Computed values

[harmonic transition-state theory on rev-vdW-DF2] reaction SiH2Cl2* → SiHCl2* + H* on Si-terminated ZrSi2(021) (axes c < a < b) (remark: this method missed its lab check on barriers): log10(kf/s⁻¹) at 200 °C = 11.6, log10(kf/s⁻¹) at 300 °C = 11.8, log10(kf/s⁻¹) at 400 °C = 11.8, common logarithm of the rate constant of the back reaction in s⁻¹ per site, at 300 °C and unit coverages = 1.3, log10 of the fraction of gas-phase collisions with the surface that lead to reaction at 300 °C = -0.8
[harmonic transition-state theory on optB88-vdW//rev-vdW-DF2] the reaction HCOOH* → HCO* + OH* on Ru(0001) precovered with 1.3 (EtCp) per nm², 1.59 nm² cell (remark: the same calculation in rev-vdW-DF2 missed its lab check on clean surfaces' barriers): log10(kf/s⁻¹) at 200 °C = 10.4, log10(kf/s⁻¹) at 300 °C = 10.7, log10(kf/s⁻¹) at 400 °C = 10.9
[harmonic transition-state theory on optB88-vdW//rev-vdW-DF2] CH2CH(CH2)O* + O* -> CH2CH(CH)O* + OH* on Rh (211) (remark: the same calculation in rev-vdW-DF2 missed its lab check on barriers): log10 of the forward rate constant in site⁻¹ s⁻¹ at 200 °C and unit coverages = 1.8, log10 of the forward rate constant in site⁻¹ s⁻¹ at 300 °C and unit coverages = 3.8, log10 of the forward rate constant in site⁻¹ s⁻¹ at 400 °C and unit coverages = 5.1, common logarithm of the rate constant of the back reaction in s⁻¹ per site, at 300 °C and unit coverages = 0.0
[harmonic transition-state theory on optB88-vdW//rev-vdW-DF2] reaction ScCp2Cl* + Al(N(CH3)2)2* → ScCp2* + Al(N(CH3)2)2Cl* on Al/Sc-terminated Al3Sc(111) (remark: the same calculation in rev-vdW-DF2 missed its lab check on barriers): log10 of the forward rate constant in site⁻¹ s⁻¹ at 200 °C and unit coverages = 6.5, log10 of the forward rate constant in site⁻¹ s⁻¹ at 300 °C and unit coverages = 7.4, log10 of the forward rate constant in site⁻¹ s⁻¹ at 400 °C and unit coverages = 8.0, common logarithm of the rate constant of the back reaction in s⁻¹ per site, at 300 °C and unit coverages = 9.2
[harmonic transition-state theory on r2SCAN+rVV10//rev-vdW-DF2] MoO(OH)(a) → MoO2(a) + H(a) on the Mo(110) facet (remark: the same calculation in rev-vdW-DF2 missed its lab check on barriers): log10(kf/s⁻¹) at 200 °C = 7.1, log10(kf/s⁻¹) at 300 °C = 8.1, log10(kf/s⁻¹) at 400 °C = 8.9, common logarithm of the rate constant of the back reaction in s⁻¹ per site, at 300 °C and unit coverages = -1.7
[harmonic transition-state theory on RPBE//rev-vdW-DF2] the reaction SiH2F2* → SiH2F* + F* on Ni/Si-terminated NiSi(111) (remark: the reactant is unbound in this method, so this means little): log10(kf/s⁻¹) at 200 °C = 3.6, log10(kf/s⁻¹) at 300 °C = 4.9, log10(kf/s⁻¹) at 400 °C = 5.9
[harmonic transition-state theory on optB88-vdW//rev-vdW-DF2] reaction TiCpCl* → TiCl* + (Cp)* on Si-terminated C54-TiSi2(111) precovered with 8.8 Si per nm², periodic surface cell of 1.36 square nanometres (remark: the same calculation in rev-vdW-DF2 missed its lab check on clean surfaces' barriers; the saddle is mainly another motion than the bond's breaking): log10(kf/s⁻¹) at 200 °C = 0.6, log10(kf/s⁻¹) at 300 °C = 2.9, log10(kf/s⁻¹) at 400 °C = 4.4, common logarithm of the rate constant of the back reaction in s⁻¹ per site, at 300 °C and unit coverages = 11.7
[harmonic transition-state theory on RPBE//rev-vdW-DF2] the reaction CH2CO* + O* → CHCO* + OH* on Ir(111): log10 of the forward rate constant in site⁻¹ s⁻¹ at 200 °C and unit coverages = 3.8, log10 of the forward rate constant in site⁻¹ s⁻¹ at 300 °C and unit coverages = 5.5, log10 of the forward rate constant in site⁻¹ s⁻¹ at 400 °C and unit coverages = 6.8, common logarithm of the rate constant of the back reaction in s⁻¹ per site, at 300 °C and unit coverages = 3.2
[harmonic transition-state theory on RPBE//rev-vdW-DF2] the reaction Al(CH3CH(CH2)CH3)F2* → AlF2* + CH3CH(CH2)CH3* on Al/Ni-terminated NiAl(110): log10(kf/s⁻¹) at 200 °C = 3.1, log10(kf/s⁻¹) at 300 °C = 4.8, log10(kf/s⁻¹) at 400 °C = 6.0, common logarithm of the rate constant of the back reaction in s⁻¹ per site, at 300 °C and unit coverages = 10.5, log10 of the fraction of gas-phase collisions with the surface that lead to reaction at 300 °C = -6.1
[harmonic transition-state theory on RPBE//rev-vdW-DF2] loss of chlorine from Al(N(CH3)2)2Cl* to form Al(N(CH3)2)2* and Cl* on aluminum-terminated RuAl(100): log10(kf/s⁻¹) at 200 °C = 7.4, log10(kf/s⁻¹) at 300 °C = 8.5, log10(kf/s⁻¹) at 400 °C = 9.2, common logarithm of the rate constant of the back reaction in s⁻¹ per site, at 300 °C and unit coverages = 9.9, log10 of the fraction of gas-phase collisions with the surface that lead to reaction at 300 °C = 0.0
[harmonic transition-state theory on RPBE//rev-vdW-DF2] reaction CuI* + Si(CH3)3* → Cu* + SiI(CH3)3* on Cu(111) (remark: close to its periodic image, so may depend on the cell's size; the saddle is only one stage's, and another may be higher; DFT didn't follow the whole path): log10 of the forward rate constant in site⁻¹ s⁻¹ at 200 °C and unit coverages = -1.0, log10 of the forward rate constant in site⁻¹ s⁻¹ at 300 °C and unit coverages = 1.4, log10 of the forward rate constant in site⁻¹ s⁻¹ at 400 °C and unit coverages = 3.1, common logarithm of the rate constant of the back reaction in s⁻¹ per site, at 300 °C and unit coverages = 3.7
[harmonic transition-state theory on RPBE//rev-vdW-DF2] loss of one I atom from adsorbed SiH3I to the Si/Ti-terminated Ti5Si3(0001) surface, leaving SiH3* and I* (remark: its magnetic state may differ from rev-vdW-DF2's; the program warned about an electronic state; an adsorbate has partly split; it probably has a faster way to split): log10(kf/s⁻¹) at 200 °C = 7.6, log10(kf/s⁻¹) at 300 °C = 8.4, log10(kf/s⁻¹) at 400 °C = 9.0
[harmonic transition-state theory on optB88-vdW//rev-vdW-DF2] the reaction Co(EtCp)2* → Co(EtCp)* + (EtCp)* on Al/Co-terminated CoAl(110) (remark: the same calculation in rev-vdW-DF2 missed its lab check on barriers; DFT didn't follow the whole path): log10(kf/s⁻¹) at 200 °C = 1.8, log10(kf/s⁻¹) at 300 °C = 3.7, log10(kf/s⁻¹) at 400 °C = 5.1, common logarithm of the rate constant of the back reaction in s⁻¹ per site, at 300 °C and unit coverages = -9.2, log10 of the fraction of gas-phase collisions with the surface that lead to reaction at 300 °C = -1.5
[harmonic transition-state theory on RPBE//rev-vdW-DF2] Ti(CH3)Cl2* -> Ti(CH3)Cl* + Cl* on γ-TiAl(110) with Al termination (remark: may include the slab's own magnetism; no saddle was found on the path): log10(kf/s⁻¹) at 200 °C = 10.3, log10(kf/s⁻¹) at 300 °C = 11.0, log10(kf/s⁻¹) at 400 °C = 11.5, common logarithm of the rate constant of the back reaction in s⁻¹ per site, at 300 °C and unit coverages = 12.9
[harmonic transition-state theory on rev-vdW-DF2] reaction Ni(tmeda)Cl2* → Ni(tmeda)Cl* + Cl* on Ni-terminated δ-Ni2Si(100) (axes b < a < c), tmeda: tetramethylethylenediamine (remark: this method missed its lab check on barriers): log10(kf/s⁻¹) at 200 °C = 10.1, log10(kf/s⁻¹) at 300 °C = 10.7, log10(kf/s⁻¹) at 400 °C = 11.2, common logarithm of the rate constant of the back reaction in s⁻¹ per site, at 300 °C and unit coverages = -1.9, log10 of the fraction of gas-phase collisions with the surface that lead to reaction at 300 °C = 0.0
[harmonic transition-state theory on RPBE//rev-vdW-DF2] elementary step CHC* → CH* + C* on Al3Ti(110) with Al termination (remark: the saddle has no imaginary mode on a rigid slab): log10(kf/s⁻¹) at 200 °C = 3.6, log10(kf/s⁻¹) at 300 °C = 5.3, log10(kf/s⁻¹) at 400 °C = 6.4, common logarithm of the rate constant of the back reaction in s⁻¹ per site, at 300 °C and unit coverages = 9.3
[harmonic transition-state theory on rev-vdW-DF2] loss of one H atom from adsorbed Ti(CH3)(NH2)Cl3 to the N/Ti-terminated TiN(100) surface, leaving Ti(CH3)(NH)Cl3* and H* (remark: this method missed its lab check on barriers): log10(kf/s⁻¹) at 200 °C = 0.0, log10(kf/s⁻¹) at 300 °C = 2.2, log10(kf/s⁻¹) at 400 °C = 3.8, common logarithm of the rate constant of the back reaction in s⁻¹ per site, at 300 °C and unit coverages = 8.4
[harmonic transition-state theory on RPBE//rev-vdW-DF2] reaction cyclo[CH2CH2CH2CH2CH2]* → cyclo[CH2CH2CH2CH2CH]* + H* on Si-terminated hexagonal MoSi2(10-11) (remark: the barrier may be too low, as DFT didn't follow the whole path; the reactant is unbound in this method, so this means little): log10(kf/s⁻¹) at 200 °C = -6.1, log10(kf/s⁻¹) at 300 °C = -3.0, log10(kf/s⁻¹) at 400 °C = -0.8
[harmonic transition-state theory on optB88-vdW//rev-vdW-DF2] surface reaction IrF6(ads) + AlCl3(ads) → IrF5(ads) + AlCl3F(ads) on Al/Ir-terminated IrAl(110) (remark: the same calculation in rev-vdW-DF2 missed its lab check on barriers; the surface itself rearranges; only an estimate, as no saddle converged): log10 of the forward rate constant in site⁻¹ s⁻¹ at 200 °C and unit coverages = 4.5, log10 of the forward rate constant in site⁻¹ s⁻¹ at 300 °C and unit coverages = 5.8, log10 of the forward rate constant in site⁻¹ s⁻¹ at 400 °C and unit coverages = 6.7
[harmonic transition-state theory on RPBE//rev-vdW-DF2] the reaction SiN(CH3)2* + H* → HN(CH3)2* + Si* on Si-terminated TaSi2(10-12) (remark: the saddle is only one stage's, and another may be higher; DFT didn't follow the whole path): log10 of the forward rate constant in site⁻¹ s⁻¹ at 200 °C and unit coverages = 0.0, log10 of the forward rate constant in site⁻¹ s⁻¹ at 300 °C and unit coverages = 2.4, log10 of the forward rate constant in site⁻¹ s⁻¹ at 400 °C and unit coverages = 4.0, common logarithm of the rate constant of the back reaction in s⁻¹ per site, at 300 °C and unit coverages = 5.3
[harmonic transition-state theory on r2SCAN+rVV10//rev-vdW-DF2] loss of one H atom from adsorbed Mo(OH) to the surface, forming MoO* and H*, on Si-terminated Mo3Si(110) (remark: the same calculation in rev-vdW-DF2 missed its lab check on barriers; the barrier may be too low, as DFT didn't follow the whole path): log10(kf/s⁻¹) at 200 °C = -2.3, log10(kf/s⁻¹) at 300 °C = 0.2, log10(kf/s⁻¹) at 400 °C = 2.0, common logarithm of the rate constant of the back reaction in s⁻¹ per site, at 300 °C and unit coverages = 1.1
[harmonic transition-state theory on r2SCAN+rVV10//rev-vdW-DF2] the reaction CHCHC(CHC)CHC* + O* → CCHC(CHC)CHC* + OH* on Co(0001) (remark: the same calculation in rev-vdW-DF2 missed its lab check on barriers; its magnetic state may differ from rev-vdW-DF2's): log10 of the forward rate constant in site⁻¹ s⁻¹ at 200 °C and unit coverages = 1.4, log10 of the forward rate constant in site⁻¹ s⁻¹ at 300 °C and unit coverages = 3.5, log10 of the forward rate constant in site⁻¹ s⁻¹ at 400 °C and unit coverages = 5.0, common logarithm of the rate constant of the back reaction in s⁻¹ per site, at 300 °C and unit coverages = 6.0
[harmonic transition-state theory on r2SCAN+rVV10//rev-vdW-DF2] reaction Ta(N(CH3)2)3N* + H* → Ta(N(CH3)2)2N* + HN(CH3)2* on N-terminated ε-TaN(10-11) (remark: the same calculation in rev-vdW-DF2 missed its lab check on barriers; a lower path, on which other bonds change too, may exist): log10 of the forward rate constant in site⁻¹ s⁻¹ at 200 °C and unit coverages = -11.5, log10 of the forward rate constant in site⁻¹ s⁻¹ at 300 °C and unit coverages = -7.1, log10 of the forward rate constant in site⁻¹ s⁻¹ at 400 °C and unit coverages = -4.1, common logarithm of the rate constant of the back reaction in s⁻¹ per site, at 300 °C and unit coverages = -7.3
[harmonic transition-state theory on rev-vdW-DF2] elementary step CCC* → C2* + C* on NbSi2(10-12) with Si termination (remark: this method missed its lab check on barriers; the surface itself rearranges; the saddle has no imaginary mode on a rigid slab; the barrier may be too low, as DFT didn't follow the whole path): log10(kf/s⁻¹) at 200 °C = -8.3, log10(kf/s⁻¹) at 300 °C = -4.6, log10(kf/s⁻¹) at 400 °C = -2.0